Simulation summary

rhombohedral Ti [R-3m, #166], (11-20) slab, thickness t = 7.2 Å | optB86b-vdW | theoretical energy gap: 0.00 eV; vs expt.: bulk Ti (P63/mmc): band gap = 0 eV (a metal, no gap)
HfTi2Se [Cmcm] | DFT-PBEsol | theoretical energy gap: 0.00 eV